hybrid DFT (HSE06) predicts that BaMg2Se3 (Immm) has a lattice constant a of 4.244 Å, a lattice constant b of 5.475 Å, a lattice constant c of 13.63 Å, a density of 4.434 g/cm³, a mean distance to the nearest neighbour of 2.740 Å and a mean distance from Se to its 2 nearest neighbours of 2.613 Å.

DFT (r2SCAN) gives NbMo2Al9 intermetallic (Fmmm) a lattice constant a of 5.370 Å, a lattice constant b of 8.404 Å, a lattice constant c of 16.15 Å, a density of 4.809 g/cm³ and a mean distance to the nearest neighbour of 2.664 Å.